a collision-limit estimate on ωB97M(2)//PBE0-D3(BJ) predicts that the gas-phase reaction GeCl3(NHMe) → GeCl3 + NHMe (remark: not checked against measurements) has a log10(k∞,max/s⁻¹) at 200 °C of -18.1, a log10(k∞,max/s⁻¹) at 300 °C of -11.6 and a log10(k∞,max/s⁻¹) at 400 °C of -7.1.